transition-state theory on optB88-vdW//r2SCAN+rVV10 gives the reaction O-H* + Si(nBu)(OH)3 → O-Si(nBu)(OH)2* + H2O (Si(nBu)(OH)3 = butyltrihydroxysilane) on methylated a-SiO2 (SiOCH model) with 2.8 Si-CH3 and 1.4 OH per nm² (supercell area 1.45 nm², p_gas = 10 Pa) (remark: r2SCAN+rVV10 missed its lab check on sticking probabilities; one patch of a glass that a learned potential made; the slab may have a lower form; with estimated vibrations) an Arrhenius parameter E_a for the rate constant from the adsorbed state at 250 °C of 1.40 eV, a log10 of the surface reaction rate constant relative to the adsorbed state, k in s⁻¹, T = 250 °C of -1.0, a log k_b (base 10, backward reaction, s⁻¹) at 250 °C of 3.1 and a log10 of the reaction probability per impingement at T = 250 °C of -8.7. transition-state theory on optB88-vdW//r2SCAN+rVV10 gives the reaction F* + aniline → NHPh* + HF on F-terminated amorphous HfO2 (6.7 F nm⁻²) (supercell area 1.19 nm², p_gas = 10 Pa) (remark: r2SCAN+rVV10 missed its lab check on sticking probabilities; includes a rearrangement of the surface; one patch of a glass that a learned potential made; the slab has a lower form) an Arrhenius parameter E_a for the rate constant from the adsorbed state at 250 °C of 2.15 eV and a log10 of the surface reaction rate constant relative to the adsorbed state, k in s⁻¹, T = 250 °C of -8.1.